Calculated properties

| Compound | System | Theory | Remark | In 3d chemical shift in binding energy, referenced to the average of all In sites in the defect-free film [eV] |
|---|---|---|---|---|
| amorphous InGaZnO4 (cooled at 270 K/ps) | In atom (neighbours O at 2.05, 2.09, 2.11, 2.13 and 2.16 Å; nearest metal Zn at 3.07 Å; 2.3 Å from the defect) at an O vacancy (charge +2; the missing O was bonded to 3 In and 1 Ga; nearest metals In at 2.2 Å, In at 2.3 Å, Ga at 2.3 Å, In at 2.7 Å and In at 3.4 Å) | HSE06 ΔSCF on r2SCAN geometries | not checked against measurements; a learned potential made the glass; the structure isn't a minimum in HSE06; without the cell's charged background, about 0.2 eV higher per unit of positive charge | 0.20 |